| crystal | symmetry | case | method | result |
|---|---|---|---|---|
| ordered Sn0.25Si0.75O2 | P2/m | uniaxial strain ∥ [001]: +1.5%, transverse dimensions constant | PET-OMAD-S (machine-learned potential) | energy relative to the unstrained cell 2.343 meV/atom; uniaxial stress, positive in tension 5.538 GPa |
| Ga5 In1 N6 | Cm | -1.5% equibiaxial strain in (001) | SevenNet-l3i5 (machine-learned potential) | energy relative to the unstrained cell 5.069 meV/atom; mean in-plane stress, positive in tension -4.432 GPa |
| HfPtSe4 | P2/m | +0.5% uniaxial strain along [001] | PBE+D3(BJ) | energy relative to the unstrained cell 0.090 meV/atom; uniaxial stress, positive in tension 0.349 GPa |
| ordered TlMg0.5Zn0.5H3 | Fm-3m | +1.6% equibiaxial strain in (110) | PET-MAD-S 1.6 (machine-learned potential) | energy relative to the unstrained cell 1.942 meV/atom; mean in-plane stress, positive in tension 1.512 GPa |
| SiO2 | P6222 | +2% biaxial strain in the (0001) plane | non-SCC DFTB (tight binding) | energy relative to the unstrained cell 4.474 meV/atom; mean in-plane stress, positive in tension 2.760 GPa |
| corundum-type Ti2O3 | R-3c | (0001) plane strained biaxially by +3%, remaining dimensions unchanged | PET-OMat-S (machine-learned potential) | energy relative to the unstrained cell 24.16 meV/atom; mean in-plane stress, positive in tension 11.46 GPa |
| 2H delafossite AuAlO2 | - | +0.5% equibiaxial strain in (0001) | SevenNet-0 (machine-learned potential) | energy relative to the unstrained cell 0.503 meV/atom; mean in-plane stress, positive in tension 1.390 GPa |
| N5 Sc3 Y2 | C2/m | shear strain of +2.4% between the [001] and [010] directions | PET-OMat-S (machine-learned potential) | energy relative to the unstrained cell 2.925 meV/atom; shear stress 3.046 GPa |